Simulation summary

transition-state theory on optB88-vdW//r²SCAN+rVV10 predicts that WOCl4 adsorbed on a full inhibitor layer of butanethiol (bound by BuSH → C4H9* + S* + ½ H2; 2.7 per nm²) on W(110) (clean surface) (1.48 nm² periodic slab model) (remark: not checked against measurements; each molecule is taken to wait as the bound ion; the adsorbed precursor is ionized, so this holds only at about one per cell; with estimated vibrations) has a Arrhenius activation energy of molecular desorption (400 °C) of 1.45 eV, a log10 of the rate constant of molecular desorption in s⁻¹ (250 °C) of 2.7, a log10 of the rate constant of molecular desorption in s⁻¹ (400 °C) of 5.8 and a log10 of the rate constant of molecular desorption in s⁻¹ (550 °C) of 7.8. transition-state theory on r²SCAN+rVV10 predicts that tricarbonyl(trimethylenemethane)ruthenium adsorbed on a full inhibitor layer of acetic acid (bound by AcOH + NH2* → C2H3O2* + NH3; 4.3 per nm²) on amorphous Si3N4 with 4.3 NH2 and 4.3 NH per nm² (1.16 nm² cell) (remark: not checked against measurements; one patch of a glass that a learned potential made; the slab has a lower form; with estimated vibrations) has a Arrhenius activation energy of molecular desorption (250 °C) of 0.54 eV, a log10 of the prefactor of molecular desorption in s⁻¹ (250 °C) of 17.6, a log10 of the rate constant of molecular desorption in s⁻¹ (150 °C) of 11.1 and a log10 of the rate constant of molecular desorption in s⁻¹ (250 °C) of 12.4. transition-state theory on rev-vdW-DF2//r²SCAN+rVV10 gives TiCl4 adsorbed on a full inhibitor layer of bis(dimethylamino)dimethylsilane (bound by SiMe2(NMe2)2 → SiC6H17N2* + ½ H2; 1.9 per nm²) on Ru(0001) (clean surface) (1.57 nm² periodic slab model) (remark: not checked against measurements; it binds more strongly between the inhibitors; the adsorbed precursor is ionized, so this holds only at about one per cell; with estimated vibrations) a Arrhenius activation energy of molecular desorption (250 °C) of 0.68 eV, a log10 of the rate constant of molecular desorption in s⁻¹ (150 °C) of 8.0, a log10 of the rate constant of molecular desorption in s⁻¹ (250 °C) of 9.6 and a log10 of the rate constant of molecular desorption in s⁻¹ (350 °C) of 10.7. transition-state theory on HSE06-D3(BJ)//r²SCAN+rVV10 gives MoCl5 adsorbed on a full inhibitor layer of aniline (bound by aniline → C6H6N* + H*; 1.7 per nm²), less one molecule per cell, on bare amorphous HfO2 surface (1.19 nm² periodic slab model) (remark: not checked against measurements; one patch of a glass that a learned potential made; the reference layer relaxed to a lower form; with estimated vibrations) a Arrhenius activation energy of molecular desorption (400 °C) of 3.57 eV, a log10 of the rate constant of molecular desorption in s⁻¹ (250 °C) of -17.6, a log10 of the rate constant of molecular desorption in s⁻¹ (400 °C) of -9.9 and a log10 of the rate constant of molecular desorption in s⁻¹ (550 °C) of -5.1. transition-state theory on r²SCAN+rVV10 gives tetrakis(dimethylamido)titanium adsorbed on amorphous SiO2 with 4.1 OH per nm² (1.45 nm² cell) (remark: not checked against measurements; one patch of a glass that a learned potential made; the slab has a lower form) a Arrhenius activation energy of molecular desorption (250 °C) of 1.21 eV, a log10 of the prefactor of molecular desorption in s⁻¹ (250 °C) of 20.3, a log10 of the rate constant of molecular desorption in s⁻¹ (150 °C) of 5.9, a log10 of the rate constant of molecular desorption in s⁻¹ (250 °C) of 8.7, a log10 of the rate constant of molecular desorption in s⁻¹ (350 °C) of 10.6 and a log10 of the rate constant of molecular desorption in s⁻¹ (450 °C) of 11.9. transition-state theory on optB88-vdW//r²SCAN+rVV10 gives trimethylaluminium adsorbed on a full inhibitor layer of bis(dimethylamino)dimethylsilane (bound by SiMe2(NMe2)2 + H* → SiC4H12N* + C2H7N; 1.8 per nm²) on amorphous Al2O3 surface bearing 7.2 OH groups per nm² (1.11 nm² periodic slab model) (remark: not checked against measurements; one patch of a glass that a learned potential made; the slab has a lower form; with estimated vibrations) a Arrhenius activation energy of molecular desorption (250 °C) of 1.66 eV, a log10 of the rate constant of molecular desorption in s⁻¹ (150 °C) of 0.0, a log10 of the rate constant of molecular desorption in s⁻¹ (250 °C) of 3.8 and a log10 of the rate constant of molecular desorption in s⁻¹ (350 °C) of 6.4. transition-state theory on rev-vdW-DF2//r²SCAN+rVV10 gives bis(ethylbenzene)molybdenum adsorbed on a full inhibitor layer of bis(dimethylamino)dimethylsilane (bound by SiMe2(NMe2)2 → SiC6H17N2* + ½ H2; 2.0 per nm²), less one molecule per cell, on Mo(110) (clean surface) (1.54 nm² periodic slab model) (remark: not checked against measurements; a structure isn't fully relaxed; with estimated vibrations) a Arrhenius activation energy of molecular desorption (250 °C) of 1.99 eV, a log10 of the rate constant of molecular desorption in s⁻¹ (150 °C) of -4.7, a log10 of the rate constant of molecular desorption in s⁻¹ (250 °C) of -0.1 and a log10 of the rate constant of molecular desorption in s⁻¹ (350 °C) of 3.0. transition-state theory on r²SCAN+rVV10 predicts that (ethylcyclopentadienyl)(pyrrolyl)ruthenium adsorbed on Cu(111) (clean surface) (0.88 nm² periodic slab model) (remark: a lower, reacted state exists; crowded by its periodic images) has a Arrhenius activation energy of molecular desorption (250 °C) of 1.51 eV, a log10 of the prefactor of molecular desorption in s⁻¹ (250 °C) of 18.0, a log10 of the rate constant of molecular desorption in s⁻¹ (150 °C) of 0.0, a log10 of the rate constant of molecular desorption in s⁻¹ (250 °C) of 3.5, a log10 of the rate constant of molecular desorption in s⁻¹ (350 °C) of 5.8 and a log10 of the rate constant of molecular desorption in s⁻¹ (450 °C) of 7.4.